Within HSE06 hybrid DFT, Cs2RbIrH6 in Fm-3m is found to have a calculated bandgap of 4.10 eV.
Within PET-MAD-S 1.6+D3(BJ) (machine-learned potential), Cs<sub>2</sub>SiCl<sub>5</sub>I in I4mm, tetragonal is found to have a softest optical mode frequency at q = 0 (negative if unstable) of 46.22 cm^-1.